{"compound": "AuGaO2", "space_group": "R-3m", "method": "r²SCAN+rVV10", "ΔEf [eV per atom]": -1.38}
{"compound": "iron(II) oxide (FeO)", "space_group": "I-4m2", "experiment": "FeO (wüstite, Fm-3m): density = 5.7 g/cm³", "method": "r²SCAN+U", "density ρ [g/cm³]": 4.83, "decomposition energy (negative if stable) [meV atom⁻¹]": 79}
{"compound": "TlAuO", "space_group": "Fmmm", "method": "rev-vdW-DF2", "density ρ [g/cm³]": 10.59, "decomposition energy (negative if stable) [meV atom⁻¹]": 119, "density of states at the Fermi level [per eV per atom]": 0.05}
{"compound": "RuReO4", "space_group": "P21", "method": "GGA-PBEsol", "magnetic moment [μ_B/atom]": 0.00}
{"compound": "Li2BaF4", "space_group": "I422", "method": "r²SCAN", "volume [A^3/atom]": 14.3}
{"compound": "Ta2Nb3Si3B", "space_group": "Cmcm", "method": "GGA-PBE", "ΔEf [eV per atom]": -0.69}
{"compound": "TiNbCN", "space_group": "R3m", "method": "r²SCAN", "bulk elastic modulus [GPa]": 293}
{"compound": "brownmillerite Sr2MnAlO5", "method": "r²SCAN+U", "calculated minimum direct band gap [eV]": 1.61}
{"compound": "Li5TaO5", "space_group": "I-4", "method": "r²SCAN", "electronic dielectric permittivity εel (r2SCAN meta-GGA)": 3.54}
{"compound": "potassium hydrogen selenite (KHSeO3)", "space_group": "P-1", "method": "r²SCAN+rVV10", "magnetic moment [μ_B/atom]": 0.00}
{"compound": "Bi2Sn2Sb2Te2Se3", "space_group": "R-3m", "method": "GGA-PBE", "calculated band-gap energy [eV]": 0.00}
{"compound": "calcite-type AlBO3", "space_group": "R-3c", "method": "Slack's formula on PBEsol's elastic constants", "phonon thermal conductivity at T = 300 K (Slack model) [W/m·K]": 43.6}
{"compound": "LaAsTe", "space_group": "P21/m", "method": "r²SCAN+rVV10", "calculated band-gap energy [eV]": 0.00}
{"compound": "Mn2Co3NiSi2", "space_group": "P-4m2", "method": "r²SCAN", "largest local moment [Bohr magnetons]": 3.32, "saturation magnetisation μ_0M_s [T]": 1.44, "magnitude of the spin polarization at the Fermi level [%]": 100, "energetic preference for ferromagnetism over the lowest-lying alternative ordering [meV per magnetic atom]": 96}
{"compound": "Ga2B3P5O20", "space_group": "P1", "method": "r²SCAN", "density ρ [g/cm³]": 2.97, "decomposition energy (negative if stable) [meV atom⁻¹]": 17, "cohesive energy per atom [eV per atom]": 5.66}
{"compound": "K2NaP", "space_group": "P63/mmc", "method": "LAK", "magnetic moment [μ_B/atom]": 0.00}
{"compound": "Th2HfTe6", "space_group": "P-31m", "method": "r²SCAN+rVV10", "density ρ [g/cm³]": 7.03, "decomposition energy (negative if stable) [meV atom⁻¹]": 81, "cohesive energy per atom [eV per atom]": 5.02}
{"compound": "K2Si4S9", "space_group": "P1", "method": "r²SCAN", "volume [A^3/atom]": 23.9}
{"compound": "Cs2LiPO4", "space_group": "Cmc21", "method": "HSE", "magnetic moment [μ_B/atom]": 0.00}
{"compound": "BaAg2Hg2S4", "space_group": "P4/nbm", "method": "r²SCAN", "density ρ [g/cm³]": 5.74, "decomposition energy (negative if stable) [meV atom⁻¹]": 12, "cohesive energy per atom [eV per atom]": 2.98}
{"compound": "(H3PO)(PI3)", "space_group": "P1", "method": "r²SCAN+D4", "density ρ [g/cm³]": 3.59, "decomposition energy (negative if stable) [meV atom⁻¹]": 117}
{"compound": "Bi2O2S", "space_group": "I4/mmm", "method": "HSE06+D3", "volume [A^3/atom]": 16.8}
{"compound": "BaSrS4", "space_group": "C2", "method": "r²SCAN", "magnetic moment [μ_B/atom]": 0.00}
{"compound": "Sc2ZrO2S2", "space_group": "P63/mmc", "method": "r²SCAN", "ΔEf [eV per atom]": -2.87}
{"compound": "CuScMo2O8", "space_group": "C2/m", "method": "r²SCAN", "magnetic moment [μ_B/atom]": 0.00}
{"compound": "TlRa2PaO6", "space_group": "P63mc", "method": "r²SCAN", "ΔEf [eV per atom]": -2.70}
{"compound": "UTiO4", "space_group": "P2/c", "method": "r²SCAN", "average discharge voltage to a 0.05 V cutoff vs. Li metal [V]": 0.38, "lithium storage capacity with a lower cutoff voltage of 0.05 V [mAh/g]": 587, "ΔV/V (Li half-cell, discharged to 0.05 V) [%]": 76}
{"compound": "Mg(IO3)2", "space_group": "P21", "method": "HSE", "calculated minimum direct band gap [eV]": 5.07}
{"compound": "Mg4N2Se", "space_group": "R-3m", "method": "r²SCANh", "calculated band-gap energy [eV]": 1.84}
{"compound": "NpCoB4", "space_group": "Pbam", "method": "r²SCAN", "calculated band-gap energy [eV]": 0.00}
{"compound": "NaMn3O6", "space_group": "P1", "method": "r²SCAN", "magnetic moment [μ_B/atom]": 0.50}
{"compound": "K3OI", "space_group": "Pm-3m", "method": "r²SCAN+rVV10", "density ρ [g/cm³]": 2.99, "decomposition energy (negative if stable) [meV atom⁻¹]": -4, "cohesive energy per atom [eV per atom]": 2.85}